Computed values

Compound	Case	Method	Remark	Reaction energy for uptake of the ligand [eV]
bare amorphous HfO2	reaction Hf* + Htfac(g) → Hf(tfac)* + H* (on O) (tfac = trifluoroacetylacetonate) at a top Hf atom (originally bonded to 5 O), 1.19 nm² cell	r²SCAN+rVV10	not checked against measurements; one patch of a glass that a learned potential made	-3.31
fluorine-passivated β-Ga2O3(010) with 11.6 fluorine atoms per nm²	reaction Ga* + F* + CH3COOH(g) → Ga(CH3COO)* + HF(g) at a top Ga atom (originally bonded to 3 F and 2 O), 1.37 nm² cell	HSE06-D3(BJ)//r²SCAN+rVV10	not checked against measurements; the surface is metastable, as it has a lower form	-1.16
GaF3(01-12) at its fivefold site	reaction Ga(NMe2)2* + F* + Ga(NMe2)3(g) → Ga(NMe2)3* + GaF(NMe2)2(g) at a top Ga atom (originally bonded to 5 F), 2.01 nm² cell	r²SCAN+rVV10	not checked against measurements; a state may be metastable	-0.47
α-AlF3(11-20)	reaction AlH2* + F* + H2(g) → AlH3* + HF(g) at a top Al atom (originally bonded to 5 F), 1.39 nm² cell	ωB97M-V//r²SCAN+rVV10	not checked against measurements; a state may be metastable	2.25
(100) facet of HfF4	reaction Hf(PMe3)* + PMe3(g) → Hf(PMe3)2* at a top Hf atom (originally bonded to 6 F), 1.52 nm² cell	rev-vdW-DF2//r²SCAN+rVV10	not checked against measurements; a state may be metastable	-0.15
amorphous Al2O3 (7.2 F nm⁻²)	reaction Al(Me2amd)2* + F* + H(Me2amd)(g) → Al(Me2amd)3* + HF(g) (Me2amd = N,N'-dimethylacetamidinate) at a top Al atom (originally bonded to 2 O and 2 F), 1.11 nm² cell	rev-vdW-DF2//r²SCAN+rVV10	not checked against measurements; crowded by its periodic images; one patch of a glass that a learned potential made; the surface is metastable, as it has a lower form	0.71
ZnF2(110)	reaction Zn* + F* + SiI4(g) → ZnI* + SiFI3(g) at a top Zn atom (originally bonded to 5 F), 1.65 nm² cell	rev-vdW-DF2//r²SCAN+rVV10	not checked against measurements	-1.00
HfF4 in amorphous form	reaction Hf* + F* + SiBr4(g) → HfBr* + SiFBr3(g) at a top Hf atom (originally bonded to 6 F), 1.39 nm² cell	RPBE//r²SCAN+rVV10	not checked against measurements; one site of one small amorphous model	-0.08
fluorine-terminated bixbyite-type In2O3(111) with a F surface density of 3.4 nm⁻²	reaction InI* + F* + SiI4(g) → InI2* + SiFI3(g) at a top In atom (originally bonded to 3 O and 3 F), 1.78 nm² cell	rev-vdW-DF2//r²SCAN+rVV10	not checked against measurements; a state may be metastable	-0.87
NiCl2(10-14)	reaction Ni* + dmpe(g) → Ni(dmpe)* (dmpe = 1,2-bis(dimethylphosphino)ethane) at a top Ni atom (originally bonded to 5 Cl), 1.44 nm² cell	ωB97M-V//r²SCAN+rVV10	not checked against measurements	-2.61
(01-12) facet of InF3	reaction InH* + F* + SiH4(g) → InH2* + SiH3F(g) at a top In atom (originally bonded to 6 F), 1.17 nm² cell	r²SCAN+rVV10	not checked against measurements; a state may be metastable	-0.17
fluorinated m-HfO2(-111) with 18.3 F/nm²	reaction HfCl2* + F* + HCl(g) → HfCl3* + HF(g) at a top Hf atom (originally bonded to already come out onto the surface, 6.3 Å from its site, and has 6 F), in a rebuilt form of the surface, 1.31 nm² cell	rev-vdW-DF2//r²SCAN+rVV10	not checked against measurements; the surface has many rebuilt forms, and lower ones may exist; the surface is metastable, as it has a lower form	0.27